Simulation summary

Task: estimate the PBEsol result for MgCu2SnTe4 (I-4) (uniaxial [001] strain of -1.5%, laterally clamped).
Answer: average nearest-neighbor distance 2.595 Å, min. Sn–1NN distance 2.798 Å and maximum first-shell Sn–neighbour separation r_max 2.798 Å

Q: What does HSE03 give for CuV2Se4 (Fd-3m) (fixed CuCr2Se4 cell)?
A: The computed band-gap energy is 0.00 eV.

Task: estimate the PBEsol result for Sb3Te4 (P63/m).
Answer: average volume per atom 31.8 Å³/atom

Q: What does PBEsol give for Sr2FeTeO6 (I4/m)?
A: The largest atomic spin magnetic moment is 3.435 μB.

Task: estimate the EAM (force field) result for Ta2TiCo9 (P-3m1) (under uniaxial strain of -1.2% in the [0001] direction).
Answer: strain energy 1.501 meV atom⁻¹ and uniaxial stress (tension positive) -3.200 GPa

Task: estimate the GFN1-xTB (tight binding) result for boron arsenide (P63/mmc) (remark: doubtful: it relaxed to a cell whose proportions differ from the given one's by over 8%).
Answer: density of states within about 0.2 eV of the Fermi energy 0.413 states/eV per atom, average electron speed at the Fermi level 9.154 10⁵ m/s and energy relative to zinc blende 993.7 meV atom⁻¹

Task: estimate the r²SCAN+rVV10 result for ScB2N3 (P63/mmc) (fixed AlB2N3 cell).
Answer: density of states within about 0.4 eV of the Fermi energy 0.217 states/eV per atom

Q: What does LAK give for PdSeS (Pca21) (remark: doubtful: so small a gap may close between the k-points)?
A: The computed band-gap energy is 0.05 eV.
In experiments on PdSeS (PdS2 type), the band gap is 0.65 eV.